DFT results

At the HSE06 level, Sr4Ca4Ti3Ge5O24 [I41/a, tetragonal] shows a calculated smallest direct band-gap energy E_g,dir of 4.14 eV and a calculated band gap including spin-orbit coupling of 4.11 eV.
At the r²SCAN+U level, Mg4Ni2GeO8 [I4/mmm, tetragonal] shows a largest atomic magnetic moment of 1.66 μB, a μ_0M of 0.00 T and an energy advantage of parallel spin alignment over the best alternative arrangement of -117 meV per magnetic atom.
At the PBEsol+DMFT at 600 K with U = 7 eV level, perovskite lanthanum titanium trioxide [Pnma, orthorhombic] (u: 7.0, double counting: following, bands: pbesol, kelvin: 600) shows a percentage of magnetic-ion-derived states at the poorer edge of the DMFT gap E_g, reported as 0 if E_g is zero or set by a wide band of 83 %.
According to r2SCAN, the (001) facet of CuAuGa2Al2 [P4mm, tetragonal] has a γ_surf of 1.21 J/m².
At the r2SCAN level, Nb2MnAl5 [P-4m2, tetragonal] shows a shear modulus of 96 GPa and an elastic modulus of 230 GPa.
At the r²SCAN+rVV10 level, 2H-VSe2 [P63/mmc] shows a magnetic moment of 0.00 μB per atom.
At the r2SCAN level, V5Al2C3 [R-3m, rhombohedral] shows an average volume per atom of 11.3 Å³ per atom.
According to r²SCAN+rVV10, the (10-11) surface of Fr4HgSb2 [R-3m] has a γ_surf of 0.20 J/m².
According to r2SCAN, the (0001) facet of Al2IrO6 [P-31c, trigonal] has a γ_surf of 0.98 J/m².
At the r²SCAN+U level, barium cuprate [Cmcm, orthorhombic] shows an average volume per atom of 18.0 Å³ per atom.
At the r²SCAN+rVV10 level, Te2SO3 [P1] shows a magnetic moment of 0.00 μB per atom.
According to r²SCAN+rVV10, Zn3AlAs3 [I-4m2, tetragonal] has a calculated E_g of 0.71 eV.
According to r2SCAN, TiIr2O6 [P42/mnm] has a ρ_calc of 9.19 g/cm^3, a signed distance to the hull of all other phases (positive above) of 51 meV/atom, an E_coh of 5.69 eV atom⁻¹ and a DOS at E_F of 0.32 per eV per atom.
At the r²SCAN+U+rVV10 level, Fe9(OH)27·5H2O [P1, triclinic] shows a ρ_calc of 2.86 g/cm^3 and a signed distance to the hull of all other phases (positive above) of 45 meV/atom.
At the r2SCAN level, Mg2IrO4 [Imma, orthorhombic] shows a largest atomic magnetic moment of 0.46 μB and an energy advantage of parallel spin alignment over the best alternative arrangement of -14 meV per magnetic atom.
At the r2SCAN level, Ca3CrO4 [Pmmm, orthorhombic] shows a largest atomic magnetic moment of 2.52 μB, a μ_0M of 0.00 T and an energy advantage of parallel spin alignment over the best alternative arrangement of -322.4 meV per magnetic atom.
According to r²SCAN+rVV10, AlGeBi [Pmm2, orthorhombic] has an average volume per atom of 23.4 Å³ per atom.
According to r2SCAN, CoNiGaAs [Pmn21, orthorhombic] has a largest atomic magnetic moment of 0.58 μB, a μ_0M of 0.00 T, an abs((N_↑ − N_↓)/(N_↑ + N_↓)) at E_F of 0.00 % and an energy advantage of parallel spin alignment over the best alternative arrangement of -7 meV per magnetic atom.
According to r2SCAN, Zr2VB2 [P4/mbm, tetragonal] has a largest atomic magnetic moment of 2.01 μB, a μ_0M of 0.00 T, an abs((N_↑ − N_↓)/(N_↑ + N_↓)) at E_F of 0.00 % and an energy advantage of parallel spin alignment over the best alternative arrangement of -83 meV per magnetic atom.
According to r2SCAN, WCu [P4/nmm] has an enthalpy of formation of 0.07 eV atom⁻¹.
According to r²SCAN+U+rVV10, Mn2VI6 [Pnnm, orthorhombic] has an average volume per atom of 33.4 Å³ per atom.
According to r2SCAN, Zr4Sb3 [I-43d, cubic] has an enthalpy of formation of -0.79 eV atom⁻¹.
At the r²SCAN+U level, AlVO2(BO3) [P-1, triclinic] (remark: the magnetic order is undecided) shows a largest atomic magnetic moment of 0.78 μB, a μ_0M of 0.00 T and an energy advantage of parallel spin alignment over the best alternative arrangement of 0.0 meV per magnetic atom.
According to r²SCAN+U, the (11-26) facet of chromium(III) fluoride [R-3c, rhombohedral] has a γ_surf of 1.12 J/m².